Computed values

| Crystal | System | Method | Remark | Standard free energy change ΔG° at 25 °C [kJ mol⁻¹] |
|---|---|---|---|---|
| the aqueous conversion of [Ag(H2O)5]⁺ (trigonal bipyramidal, singlet) to [Ag(H2O)2]⁺ (linear, singlet) | balanced by liquid water | PBE0-D3(BJ)/SMD//B3LYP-D4 with no outer waters | not checked against measurements; a structure keeps a stray imaginary mode | -7.4 |
| the aqueous conversion of [Fe(C2H3O3)(H2O)4]²⁺ (octahedral, sextet, ligand bound by 1 alcohol O and 1 carboxyl O, protonated at carboxyl O) to [Fe(C2H3O3)(H2O)5]²⁺ (octahedral, sextet, ligand bound by 1 alcohol O, protonated at carboxyl O) | balanced by liquid water; ligand, in any protonation state: glycolate | r2SCAN-D4/SMD//B3LYP-D4 with no outer waters | not checked against measurements | 8.8 |
| aqueous conversion of [Cu(C3H4N2)(H2O)3]⁺ (roughly seesaw, singlet, ligand bound by 1 ring N, protonated at ring N) to [Cu(C3H4N2)(H2O)2]⁺ (T-shaped, singlet, ligand bound by 1 ring N, protonated at ring N) | balanced by liquid water; ligand, in any protonation state: pyrazole | PBE0-D3(BJ)/SMD//B3LYP-D4 with no outer waters | not checked against measurements | -8.8 |
| aqueous conversion of [Ru(NH2OH)2(H2O)4]³⁺ (octahedral, doublet, ligand bound by 1 O on N and 1 amine N, protonated at O on N and amine N) to [Ru(NH2OH)2(H2O)4]³⁺ (octahedral, doublet, ligand bound by 2 amine N, protonated at O on N ×2) | ligand, in any protonation state: hydroxylamine | LC-ωPBE-D3(BJ)/SMD//B3LYP-D4 with no outer waters | not checked against measurements | 0.7 |
| the aqueous conversion of [TaO(C3H7NO2)(OH)3(H2O)] (octahedral, singlet, ligand bound by 1 carboxyl O, protonated at amine N) to [TaO(C3H6NO2)(OH)2(H2O)] (octahedral, singlet, ligand bound by 1 amine N and 1 carboxyl O) | balanced by liquid water; ligand, in any protonation state: L-alaninate | ωB97M-V/SMD//B3LYP-D4 with 12 explicit outer waters and a learned potential's vibrations | not checked against measurements; unsure by about 10 kJ/mol | 9.0 |
| aqueous conversion of [Hf(HPO4)(H2O)6]²⁺ (dodecahedral, singlet, ligand bound by 2 phosphoryl O, protonated at phosphoryl O) to [Hf(H2PO4)(OH)(H2O)4]²⁺ (pentagonal bipyramidal, singlet, ligand bound by 2 phosphoryl O, protonated at phosphoryl O ×2) | balanced by liquid water; ligand, in any protonation state: phosphate | ωB97M-V/SMD//B3LYP-D4 with no outer waters | not checked against measurements | 0.4 |
| aqueous conversion of [NbO(C2H3O2)(OH)2(H2O)] (distorted octahedral, singlet, ligand bound by 2 carboxyl O) to [NbO(C2H3O2)(OH)2] (square pyramidal, singlet, ligand bound by 2 carboxyl O) | balanced by liquid water; ligand, in any protonation state: acetate | PBE0-D3(BJ)/SMD//B3LYP-D4 with no outer waters | not checked against measurements | 5.2 |
| aqueous conversion of [Cu(C6H5O7)(H2O)3]⁻ (octahedral, doublet, ligand bound by 1 alcohol OH and 2 carboxyl O, protonated at coordinated alcohol O) to [Cu(C6H5O7)(H2O)2]⁻ (square pyramidal, doublet, ligand bound by 1 alcohol OH and 2 carboxyl O, protonated at coordinated alcohol O) | balanced by liquid water; ligand, in any protonation state: citrate | LC-ωPBE-D3(BJ)/SMD//B3LYP-D4 with no outer waters | not checked against measurements | -7.4 |
| aqueous conversion of [Cu(SO4)(H2O)5] (octahedral, doublet, ligand bound by 1 sulfuryl O) to [Cu(SO4)(H2O)3] (square pyramidal, doublet, ligand bound by 2 sulfuryl O) | balanced by liquid water; ligand, in any protonation state: sulfate | LC-ωPBE-D3(BJ)/SMD//B3LYP-D4 with no outer waters | not checked against measurements | -10.9 |
| aqueous conversion of [Hf(HO2)(OH)(H2O)5]²⁺ (distorted dodecahedral, singlet, ligand bound by 1 O and 1 OH, protonated at coordinated O) to [Hf(HO2)(OH)(H2O)4]²⁺ (pentagonal bipyramidal, singlet, ligand bound by 1 O and 1 OH, protonated at coordinated O) | balanced by liquid water; ligand, in any protonation state: peroxide | PBE0-D3(BJ)/SMD//B3LYP-D4 with no outer waters | not checked against measurements | -2.6 |
| aqueous conversion of [BiCl2(OH)(H2O)2] (distorted square pyramidal, singlet) to [BiCl2(OH)] (trigonal pyramidal, singlet) | liquid water as the balancing species | ωB97M-V/SMD//B3LYP-D4 with no outer waters | not checked against measurements | -3.6 |
| aqueous conversion of [HfF(OH)4(H2O)]⁻ (octahedral, singlet) to [HfF(OH)4(H2O)2]⁻ (pentagonal bipyramidal, singlet) | liquid water as the balancing species | PBE0-D3(BJ)/SMD//B3LYP-D4 with no outer waters | not checked against measurements | 38.1 |
| aqueous conversion of [Fe(C2H7NO)(H2O)5]³⁺ (octahedral, sextet, ligand bound by 1 alcohol O, protonated at amine N) to [Fe(C2H8NO)(OH)(H2O)4]³⁺ (octahedral, sextet, ligand bound by 1 alcohol OH, protonated at amine N and coordinated alcohol O) | balanced by liquid water; ligand, in any protonation state: ethanolamine | r2SCAN-D4/SMD//B3LYP-D4 with no outer waters | not checked against measurements | 10.4 |
| the aqueous conversion of [Ti(C6H5O2)(OH)(H2O)4]²⁺ (octahedral, singlet, ligand bound by 1 phenolic O, protonated at phenolic O) to [TiO(C6H6O2)(H2O)4]²⁺ (octahedral, singlet, ligand bound by 1 phenolic OH, protonated at coordinated phenolic O and phenolic O) | balanced by liquid water; ligand, in any protonation state: catecholate | LC-ωPBE-D3(BJ)/SMD//B3LYP-D4 with no outer waters | not checked against measurements | 2.5 |
| aqueous conversion of [VOCl2(OH)(H2O)2] (distorted octahedral, singlet) to [VOCl2(OH)(H2O)] (square pyramidal, singlet) | liquid water as the balancing species | r2SCAN-D4/SMD//B3LYP-D4 with no outer waters | not checked against measurements | 7.7 |
| aqueous conversion of [Cr(HO2)(OH)(H2O)4]⁺ (octahedral, quartet, ligand bound by 1 O, protonated at O) to [Cr(O2)(H2O)4]⁺ (octahedral, quartet, ligand bound by 2 O) | balanced by liquid water; ligand, in any protonation state: peroxide | LC-ωPBE-D3(BJ)/SMD//B3LYP-D4 with no outer waters | not checked against measurements | -0.1 |
| aqueous conversion of [CoF(H2O)5]²⁺ (octahedral, singlet) to [CoF(H2O)5]²⁺ (octahedral, quintet) | - | ωB97M-V/SMD//B3LYP-D4 with no outer waters | not checked against measurements | 19.2 |
| aqueous conversion of [BaF(H2O)7]⁺ (distorted dodecahedral, singlet) to [BaF(H2O)6]⁺ (capped trigonal prismatic, singlet) | liquid water as the balancing species | r2SCAN-D4/SMD//B3LYP-D4 with no outer waters | not checked against measurements | 17.5 |
| aqueous conversion of [NbO(HPO4)(OH)2(H2O)]⁻ (distorted octahedral, singlet, ligand bound by 2 phosphoryl O, protonated at phosphoryl O) to [NbO(H2PO4)(OH)3(H2O)]⁻ (octahedral, singlet, ligand bound by 1 phosphoryl O, protonated at phosphoryl O ×2) | balanced by liquid water; ligand, in any protonation state: phosphate | LC-ωPBE-D3(BJ)/SMD//B3LYP-D4 with no outer waters | not checked against measurements | 21.3 |
| aqueous conversion of [Sc(HO2)(H2O)5]²⁺ (distorted pentagonal bipyramidal, singlet, ligand bound by 1 O and 1 OH, protonated at coordinated O) to [Sc(HO2)(H2O)6]²⁺ (dodecahedral, singlet, ligand bound by 1 O and 1 OH, protonated at coordinated O) | balanced by liquid water; ligand, in any protonation state: peroxide | r2SCAN-D4/SMD//B3LYP-D4 with no outer waters | not checked against measurements | 11.7 |
| aqueous conversion of [VO2(C3H2O4)(H2O)]⁻ (distorted trigonal bipyramidal, singlet, ligand bound by 2 carboxyl O) to [VO2(C3H2O4)(H2O)2]⁻ (octahedral, singlet, ligand bound by 2 carboxyl O) | balanced by liquid water; ligand, in any protonation state: malonate | PBE0-D3(BJ)/SMD//B3LYP-D4 with no outer waters | not checked against measurements | 23.1 |
| aqueous conversion of [RuF(H2O)5]³⁺ (octahedral, triplet) to [RuF(H2O)5]³⁺ (octahedral, singlet) | - | LC-ωPBE-D3(BJ)/SMD//B3LYP-D4 with no outer waters | not checked against measurements | 84.5 |
| aqueous conversion of [NiCl2(OH)(H2O)3]⁻ (octahedral, triplet) to [NiCl2(OH)(H2O)2]⁻ (square pyramidal, triplet) | liquid water as the balancing species | r2SCAN-D4/SMD//B3LYP-D4 with no outer waters | not checked against measurements | 6.7 |
| aqueous conversion of [In(C4H4NO2)(H2O)5]²⁺ (octahedral, singlet, ligand bound by 1 amide N) to [In(C4H4NO2)(H2O)6]²⁺ (pentagonal bipyramidal, singlet, ligand bound by 1 amide N) | balanced by liquid water; ligand, in any protonation state: succinimidate | r2SCAN-D4/SMD//B3LYP-D4 with no outer waters | not checked against measurements | 19.9 |